Calculated properties

Calculations on BaNaP (#189) with DFT-r2SCAN yield a calculated minimum direct band gap of 1.257 eV.
With MACE-MPA-0 (machine-learned potential), we obtain for LaOH (#129) an E_form of -2.37 eV per atom.
With DFT-PBEsol, we obtain for SnCuAg (#139) an E_form of 0.01 eV per atom.
Calculations on the indium monoantimonide (110) surface (thickness t = 6.9 Å) with HSE03 yield an EA of 4.26 eV. In the lab, it shows an electron affinity of 4.59 eV (single crystal, (110) face, photoelectric threshold minus gap).
Calculations on W replacing Mo (W_Mo) in molybdenum mononitride (#38) (-3% (101̄0) epitaxial strain, dopant fraction 1/16) with DFT-PBEsol yield a substitution energy of 0.41 eV.
Calculations on Ca₆SiCO₂ (#225) with DFT-PBE yield a density ρ of 2.616 g/cc, a mean nearest-neighbor separation of 2.506 Å, an a of 9.258 Å, a mean interatomic distance between silicon and its 12 nearest neighbouring atoms of 3.273 Å and a mean interatomic distance between carbon and its 12 nearest neighbouring atoms of 3.273 Å.
Calculations on the neutral C interstitial (Cᵢ) in zirconium(III) nitride (#194) (supercell size: 36 atoms, chemical potential limit: N-rich) with rSCAN (remark: doubtful: it includes the strain energy of another functional's geometry) yield a defect formation enthalpy ΔH_f of 4.38 eV.
With DFT-PBEsol, we obtain for the Ti₂ZrHfN₄ (112̄0) surface (#166) (thickness t = 6.3 Å) (remark: doubtful: it includes the strain energy of another functional's geometry) a γ_surf of 2.98 J m-2.
With TPSS, we obtain for the Ge₂Si₃ (110) surface (#12) (slab thickness 7.7 Å, H-passivated) a calculated minimum direct band gap of 1.756 eV.
With r2SCAN+D3(BJ), we obtain for Cl replacing S (Cl_S) (next to 1 Nb and 2 W) in a sheet of W₂NbS₆ (sublattice concentration 1/30) a DOS within ~0.4 eV of E_F of 0.271 states/eV per atom.
Calculations on an isolated sheet of chromium(III) oxide chloride (#59) (2 ML) with HSEsol yield an EA of 4.33 eV.
With DFT-r2SCAN, we obtain for the ZnHg₂TeS₂ (100) surface (#44) (thickness t = 8.6 Å) an ionisation energy of 5.75 eV.
With DFT-HSE06, we obtain for the (110) surface of SnS2 (Pa-3) (6.8 Å film) (remark: doubtful: the cells may differ in a second way, such as a distortion that only some of them made, so their differences needn't come from the stated change) a calculated band gap of 0.74 eV. Measurements on bulk SnS2 (2H, P-3m1) find a band gap of 2.2 eV (indirect).
Calculations on the ZrCo₂Si₂ (100) surface (#139) (thickness t = 3.7 Å) with rev-vdW-DF2 yield a vacuum work function of 4.80 eV.
Calculations on a neutral S-on-W antisite in a sheet of WS2 (36-atom cell) with DFT-PBE yield an ionisation energy of 5.24 eV.
With DFT-PBEsol, we obtain for neutral Ta on the Mo site (Ta_Mo) in MoTaC₂ (#187) (36-atom supercell, referenced to the pure elements) a defect formation enthalpy ΔH_f of 0.13 eV.
With optB86b-vdW, we obtain for LuLaB₁₂ (#225) a DOS within ~0.4 eV of E_F of 0.137 states/eV per atom.
Calculations on the RhRu₂ (001) surface (#63) (thickness t = 4.3 Å) with optB88-vdW yield a DOS within ~0.2 eV of E_F of 1.433 states/eV per atom.
With PBE+D3(BJ), we obtain for a (110)-oriented slab of zinc monoselenide (ca. 12 Å thick, outermost selenium exchanged for tellurium) a calculated minimum direct band gap of 1.442 eV.
With DFT-PBEsol, we obtain for Br substituting for Se in SrMgSe2 (R-3m) (under -1.5% of biaxial strain in the (0001) plane ({111} on the underlying cubic axes), 25% Br) an a of 4.063 Å, a cell parameter along the c axis of 22.84 Å, a mean distance between the dopant and its 6 nearest neighbours of 3.477 Å and an atomic volume change ΔΩ/Ω_0 of 11.97 %.
Calculations on an isolated sheet of Hf₃Se₅S with DFT-PBEsol yield an ionisation energy of 5.58 eV.
Calculations on ZrHfSi₂SeS (#99) with r2SCAN+rVV10 yield a cell volume per atom of 17.6 Å3/atom.
With DFT-r2SCAN, we obtain for a (11-20) film of Ta2C (about 8 Å thick, with Nb for the outermost Ta) a DOS within ~0.2 eV of E_F of 0.725 states/eV per atom.
With DFT-PBE, we obtain for Zn replacing Li (Zn_Li) in lithium fluoride (#139) (+0.5% (001) epitaxial strain, dopant fraction 1/16) a total spin moment m_s of the cell of 1 μB and a largest local magnetic moment (spin contribution) of 0.221 μB.
Calculations on neutral Al on the Sb site (Al_Sb) in Al₃AsSb₂ (#8) (-1% biaxial strain in the (001) plane, 30-atom supercell) with DFT-HSE06 yield a largest local magnetic moment (spin contribution) of 0.025 μB.
Calculations on an isolated sheet of ReMoS₂Se₂ (#8) (2 ML) with PBE+D3(BJ) yield a DOS within ~0.2 eV of E_F of 0.441 states/eV per atom.
Calculations on a neutral vacant Ni site (Va_Ni) in nickel ditelluride (#205) (supercell size: 24 atoms, chemical potential limit: Te-rich) with DFT-PBEsol (remark: doubtful) yield a defect formation enthalpy ΔH_f of 0.16 eV.
With DFT-PBEsol, we obtain for neutral Sb on the As site (Sb_As) in AlGa₃AsSb₃ (#160) (periodic cell with 32 atoms) an avg. 1NN radial relaxation around the defect (+ outward, − inward) of 0.116 Å and a greatest distance moved by any host atom of 0.126 Å.
Calculations on a neutral vacant Zr site (Va_Zr) in PtZrSi₂ (#51) (32-atom supercell, referenced to the pure elements) with DFT-PBE (remark: doubtful: it includes the strain energy of another functional's geometry) yield a defect formation enthalpy ΔH_f of 2.42 eV.
Calculations on a sheet of Sb2S3 (R-3m) (1 layer) with PBE+D3 yield an EA of 5.19 eV.
Calculations on an isolated sheet of W₂S₃Se (#6) (2 ML) with HSE06@PBE (remark: doubtful) yield an EA of 3.20 eV.
Calculations on a sheet of CdInAlS4 (R3m) (1 layer) with r2SCAN+D3(BJ) (remark: doubtful) yield an EA of 3.88 eV.